1. Sc3AlO (Pm-3m): PBEsol bulk modulus B 111 GPa
2. I3 In1 (#147), temperature: 300: r²SCAN maximum directional lattice thermal conductivity at 300 K from the Boltzmann transport equation with r2SCAN 0.45 W/m·K, mean κ_lat at 300 K with no phonon–isotope scattering (r2SCAN phonon BTE) 0.43 W/m·K, r2SCAN BTE 4ph share of heat-carrying phonon scattering at T = 300 K 13.0 %, Λ50 at 300 K (phonon BTE, r2SCAN) 24.5 nm, aa component of the lattice thermal conductivity tensor at 300 K (BTE with r2SCAN force constants) 0.45 W/m·K, κph(300 K) parallel to b from the Peierls–Boltzmann equation at the r²SCAN level 0.45 W/m·K
3. Mg2ZnAs2 (Fdd2): DD-r2SCANH with spin-orbit coupling smallest vertical gap relative to the band gap Eg, both from DD-r2SCANH 0.00 eV
4. BaOs2Si2 (Pnma): r²SCAN net spin moment 0.0 μB per atom
5. As4 Br2 Cl4 F7 K3 O1 (#1): HSE06 formation energy per atom -1.8 eV per atom
6. Ti2RuRh (Fm-3m): PBEsol cell volume per atom 14 A^3/atom
7. Li2 O6 Sb1 Ta1 (#148): r²SCAN net spin moment 0.0 μB per atom
8. Ba1 Nb1 O6 Rb1 Sn1 (#216): r²SCAN cell volume per atom 14 A^3/atom